Calculated properties

slab model of the tetragonal ZrO<sub>2</sub> (101) surface (P42/nmc, free-standing, 6 cation layers), indexed on a 3.6 × 3.6 × 5.2 Å cell, bare, doped with 1 Y for Zr and 1 interstitial H per 45 Å² cell, dopants in the middle layers
functional: r²SCAN+rVV10
remark: not checked against measurements; the doped film is only metastable
effective coordination number averaged over Y sites: 7.8
average Y bond length: 2.348 Å
average Bader charge on the yttrium atoms: 2.26 e
closest Y···H contact distance: 2.95 Å
average change in bond vectors far from the dopants: 0.12 Å

unsupported (0001) nanosheet of 7 cation layers taken from the wurtzite polymorph of AlN (P6_3mc), 2×2 supercell, 3 × (OH⁻ on the +P face, H⁺ on the −P face), 1 Y_Al per 33 Å² cell in the middle layers
functional: r²SCAN+rVV10
remark: not checked against measurements
effective coordination number averaged over Y sites: 4.0
average Y bond length: 2.134 Å
average Bader charge on the yttrium atoms: 1.92 e
average change in bond vectors far from the dopants: 0.02 Å